| formula | case | method | remark | result |
|---|---|---|---|---|
| pristine Pt(111) | one impact of a neutral 6.8 eV Xe atom, 45° off-normal incidence, aimed along a line 1.53 Å from one top-layer Pt atom and 1.54 Å from another, substrate temperature 0 K, depths relative to the highest substrate atom, negative above it | r2SCAN molecular dynamics | one trajectory, not a mean | gain in potential energy (at 1.3 fs) -0.06 eV; gain in potential energy (at 24 fs) -0.10 eV; gain in potential energy (at 44.4 fs) -0.11 eV; gain in potential energy (at 64.9 fs) -0.01 eV; gain in potential energy (at 85.6 fs) 0.38 eV; gain in potential energy (at 107.6 fs) 1.77 eV |
| Si(111), with one CH3 on each top Si atom | recoil ejection of CH3 from the surface, CH3 with 1 C-Si bond to the surface given 3.687 eV of translational energy straight out along the normal, its C starting 0.40 Å under the highest atom, single run in a 1.15 nm² cell at 0 K | r2SCAN molecular dynamics | - | gain in potential energy (at 8.21 fs) 1.02 eV; gain in potential energy (at 18.71 fs) 2.14 eV; gain in potential energy (at 32.21 fs) 2.81 eV; gain in potential energy (at 51.71 fs) 3.23 eV; gain in potential energy (at 77.21 fs) 3.33 eV |
| pristine W(100) | one impact of a neutral 8 eV He atom, incident at 90° to the surface plane, undeflected path 1.27 and 1.01 Å from W atoms at the top and 1.5 Å below it, respectively, target temperature 0 K, depth increasing inward from the highest host atom | r2SCAN molecular dynamics | one trajectory, not a mean | gain in potential energy (at 0.7 fs) 0.04 eV; gain in potential energy (at 4 fs) 0.16 eV; gain in potential energy (at 7.4 fs) 0.45 eV; gain in potential energy (at 10.8 fs) 1.23 eV; gain in potential energy (at 14.7 fs) 3.93 eV; gain in potential energy (at 15.6 fs) 4.41 eV |
| amorphous SiO2 with a free OH surface concentration of 1.4 × 10¹⁴ cm⁻² | one impact of a neutral 25 eV H atom, incident along the normal, aimed at a point 0.1 Å from the highest Si atom, on a line that passes 1.28 Å from O at the top and 1.96 Å from H 0.1 Å above the top, slab at 0 K, depths below the host's highest atom, negative above it | r2SCAN molecular dynamics | the pseudopotentials make the closest collision's repulsion too low; one trajectory, not a mean; a learned potential made the glass | gain in potential energy (at 0.1 fs) -0.02 eV; gain in potential energy (at 1 fs) 0.01 eV; gain in potential energy (at 2 fs) 0.27 eV; gain in potential energy (at 2.9 fs) 1.30 eV; gain in potential energy (at 3.9 fs) 8.33 eV; gain in potential energy (at 4.6 fs) 23.69 eV |